Calculated properties

| Crystal | Space group | System | Functional | Remark | Result |
|---|---|---|---|---|---|
| unimolecular gas-phase decomposition of HfCl$_{3}$(O$_{2}$CH) to HfCl$_{3}$ + O$_{2}$CH | - | - | CCSD(T)//ωB97X-D3(BJ) | not checked against measurements | bond dissociation energy at 0 K 5.79 eV |
| the reaction AlH3(N(CH3)3)* → AlH3* + N(CH3)3* on Al-terminated θ-CuAl2(001) precovered with 6.2 I per nm² | - | 1.46 nm² cell | harmonic transition-state theory on optB88-vdW//rev-vdW-DF2 | the same calculation in rev-vdW-DF2 missed its lab check on clean surfaces' barriers; the surface itself rearranges; any barrier to entering the layer is left out; no saddle, and the path may rise further; may be too fast, as any rise to the separated fragments isn't counted | log10 of the reactive sticking probability at 300 °C, assuming no blocking by the layer -4.6 |
| reaction AlH3(N(CH3)3)* → AlH3* + N(CH3)3* on Rh(111) precovered with 1.9 acac per nm² | - | 1.57 nm² cell, acac: acetylacetonate | r2SCAN+rVV10//rev-vdW-DF2 | the same calculation in rev-vdW-DF2 missed its lab check on clean surfaces' barriers; it may split as it lands; the barrier may be too high, as the path starts above the reactants' lowest state; only an estimate, as no saddle converged; the slab's lower magnetic state isn't used | activation energy from the adsorbed reactant 2.35 eV |
| a shorted capacitor of polar (Pca21) Hf0.5Zr0.5O2 (001) between Al(111) electrodes | - | 8 cation planes thick, ordered alloy, fcc Al strained to fit the film, abrupt single-domain model, polarization counted from cubic fluorite | RPBE on r2SCAN+rVV10 geometries | not checked against measurements; the electrode is strained by up to 6.9% | out-of-plane internal field E$_{int}$ in the film (positive if parallel to the polarization) 1.0 MV/cm |
| baddeleyite-type HfO$_{2}$ | - | Sn-La pair (Sn$_{Hf}$–La$_{Hf}$), charge -1, atom: O with 1 Sn at 1.97 Å, 1 Hf at 2.06 Å and 1 La at 2.26 Å, 2.0 Å from the defect | PBEsol ΔSCF on r2SCAN geometries | such values missed their lab check | ΔE$_{B}$(O 1s) relative to the same site in the perfect lattice -0.35 eV; O 1s XPS chemical shift vs. the mean of all oxygen sites in the defect-free crystal -0.59 eV |
| α-cristobalite SiO2(101) with 4.9 single silanols per nm² | - | O atom (in C4H12NOSi; bonded to H and Si; accepting an H bond from O, donating an H bond to O) of the adsorbed product of the step O-SiH2(NHtBu)* + OH → O-SiH(NHtBu)(OH)* + H (earlier: SiH2(NHtBu)2 binds at O-H and loses NHtBu as tBuNH2), coverage 0.61 per nm² | HSE06 ΔSCF on r2SCAN+rVV10 geometries | not checked against measurements; the product may have lower forms | O 1s chemical shift referenced to the oxygen atom bonded to 2 H in the free H$_{2}$O molecule -1.89 eV |
| ordered Hf$_{0.5}$Zr$_{0.5}$O$_{2}$ | Pc, monoclinic | Ga-Al pair (Ga$_{Hf}$–Al$_{Zr}$), polar orthorhombic phase, Hf and Zr in alternate (001) planes, charge -2, atom: Ga with 5 O at 1.90 to 2.13 Å, part of the defect | DFT-r2SCAN | - | QTAIM atomic charge of Ga in the ground state 1.94 e |
| gas-phase dissociative ionization e⁻ + AlMe(NMe2) → AlMe + NMe2⁺ (rearranged) + 2 e⁻ | - | - | B2GP-PLYP-D3(BJ)//ωB97X-D3(BJ) | not checked against measurements | thermochemical threshold at 0 K 8.17 eV |
| NiF$_{2}$(110) | - | reaction Ni(Me2amd)2* → Ni vacancy + Ni(Me2amd)2(g) (Me2amd = N,N'-dimethylacetamidinate) at a top Ni atom (originally bonded to 5 F), 1.20 nm² cell | rev-vdW-DF2//r2SCAN+rVV10 | not checked against measurements; crowded by its periodic images; its electronic state is in doubt | energy to desorb the etch product 3.02 eV |
| hydroxylated rutile SnO$_{2}$(110) at terminal and bridging OH coverages of 4.7 and 4.7 per nm² | - | reaction O-H* + SnMe(NMe2)3 → O-Sn(NMe2)3* + CH4 (first ligand exchange), 1.29 nm² cell | r2SCAN+rVV10 | not checked against measurements; other bonds change too; sensitive to the slab's thickness | reaction energy from separated reactants to separated products -2.06 eV; energy of the adsorbed products relative to the separated reactants, before desorption -2.29 eV; desorption energy of the gaseous product 0.23 eV |
| intermediate complex in the ligand exchange Ti(CH$_{3}$)$_{3}$Br + Al(CH$_{3}$)$_{3}$ → Ti(CH$_{3}$)$_{4}$ + Al(CH$_{3}$)$_{2}$Br in the gas phase | - | singlet, with both the old and the new bonds, off the path | ωB97M-V//ωB97X-D3(BJ) | not checked against measurements | ΔH_298 with respect to the isolated reactants -29.0 kJ/mol |
| zinc-blende Si$_{0.5}$Ge$_{0.5}$ | - | F-Sn pair (F$_{i}$–Sn$_{Ge}$), an ordered alloy, charge +1, C1 but nearly Cs symmetry, local vibrational mode: the 3rd highest of 5 found about its light atoms, mostly of atoms other than the defect's F | RPBE at r2SCAN's lattice | the defect has a further local mode, which wasn't calculated | ω$_{harm}$ (64-site cell, 1 k-point) 424 cm⁻¹ |
| amorphous ternary oxide containing indium and gallium in a mole ratio of 3 to 1 | - | In atom (neighbours O at 2.09, 2.16, 2.18, 2.21 and 2.29 Å; H at 1.92 Å; nearest metal In at 3.15 Å; 1.92 Å from the defect) at an O vacancy holding two H (charge +2; as one H on metal and a hydroxyl; the missing O was bonded to 3 In and 1 Ga; nearest metals In at 2.1 Å, Ga at 2.2 Å, In at 2.2 Å, In at 2.5 Å and In at 3.4 Å) | HSE06 on r2SCAN geometries | such values missed their lab check, which had only other elements; a learned potential made the glass | ¹¹⁵In NMR quadrupolar coupling parameter C_Q 138 MHz; EFG asymmetry parameter η 0.51 |
| diamond (C) | - | H-Mg pair (H$_{i}$–Mg$_{C}$), charge 0, spin 1/2, about Cs symmetry, nucleus: C with 3 C at 1.46 to 1.53 Å and 1 Mg at 1.80 Å, with the most spin, mean of 2 alike | r2SCAN on HSE06 geometries | - | Voronoi spin population of the atom 0.297 electrons |
| Ir(CH3NC(CH3)NCH2)(CO)2 adsorbed on Ir(111) precovered with 6.2 CN per nm² | - | 1.61 nm² cell | rev-vdW-DF2 | this method missed its lab check on clean surfaces; the layer rearranges into a higher form than its reference, and a lower one may exist; the search may have missed a lower arrangement of the layer | ΔE$_{form}$, energy zero set by solid Ir and CH$_{4}$, NH$_{3}$, H$_{2}$O and H$_{2}$ gases 6.56 eV |
| the gas-phase dissociative electron attachment e⁻ + Mg(EtCp)(NH2) → Mg(EtCp)⁻ + NH2 | - | - | PBE0-D3(BJ)//ωB97X-D3(BJ) | not checked against measurements | thermochemical threshold at 0 K 2.43 eV |
| zinc-blende SiC | - | Mn-on-Si substitution (Mn$_{Si}$), 3C polytype, charge 0, spin 3/2, about Cs symmetry, nucleus: Mn with 4 C at 1.97 to 1.99 Å, part of the defect and with the most spin | r2SCAN on HSE06 geometries | not checked against measurements | C$_{Q}$(⁵⁵Mn) -81.0 MHz |
| the reaction CH2C* → CH2* + C* on Al-terminated D023-ZrAl3(110) | - | - | RPBE//rev-vdW-DF2 | - | activation energy from the adsorbed reactant 1.63 eV |
| clean Al(111) surface | - | gain peak (mostly the antisymmetric deformation of CH3 bonded to N) in the infrared difference spectrum (after less before, reacting groups only, field normal to the surface, 20 cm-1 line width) of the step SiMe3* → SiMe2* + Me* (earlier: SiMe3(NMe2) dissociates at its bond to NMe2), 1.1 nm² cell | r2SCAN+rVV10 | not checked against measurements; the product may have lower forms | per-cell gain in infrared absorption intensity, given as that of one equally tall line 2.9 km/mol |
| alpha-quartz GeO2 | P3121 | S on O's site, net spin 0 μB at charge +2 and 1 μB at charge +1, in a metastable form at charge +1 | DD-r2SCAN | it has rearranged away from the named sites; the same atoms are lower as another defect | charge-state transition level (2+/+) referenced to the VBM 4.15 eV; charge-state transition level (2+/+) under the CBM 3.67 eV |
| fragmentation of adsorbed CH$_{2}$CCH into CH$_{2}$C and CH adspecies on Al-terminated Ni$_{2}$Al$_{3}$(10$\bar{1}$1) | - | - | RPBE//rev-vdW-DF2 | a much lower path may exist | activation energy from the adsorbed reactant 2.02 eV |
| MgZn7Se8 | F-43m | interstitial P, an ordered alloy, in the growth that favours it most, with chemical potentials relative to the elements of 0 eV for P | r2SCAN with HSE06 band edges | a lower state may be missing; not checked against measurements | defect formation energy of the +2 charge state for E$_{F}$ at the valence band edge 1.82 eV; defect formation energy of the +1 charge state for E$_{F}$ at the valence band edge 1.99 eV; defect formation energy of the 0 charge state for E$_{F}$ at the valence band edge 3.24 eV; defect formation energy of the -1 charge state for E$_{F}$ at the valence band edge 4.92 eV; defect formation energy E^f for a mid-gap Fermi level 3.24 eV |
| Ga$_{2}$O$_{3}$ (amorphous) | - | reaction Ga-O + H2S → Ga-SH + H-O of one molecule with one Ga-O bond, at one 1.91 Å bond picked for a low transition state, with the attacked Ga bonded to 5 O, and the leaving O to 3 Ga at angles of 120° and 121° to the bond, before the molecule comes | r2SCAN+rVV10 | a learned potential made the glass | partial charge of the attacked gallium from Bader analysis 1.96 e; Bader charge q(O) of the leaving atom -1.29 e |
| H-covered GaP(001)-2×2 | - | neutral Se atom on P's site, one H on each dimer, 1.18 nm² cell | RPBE//r2SCAN+rVV10 | r2SCAN+rVV10 missed its lab check | energy change on moving the solute from the ninth to the third atomic layer (negative if favourable) -0.31 eV; energy change on moving the solute from the ninth to the fifth atomic layer (negative if favourable) -0.08 eV; seventh-layer segregation energy relative to the ninth atomic layer (negative if favorable) -0.10 eV |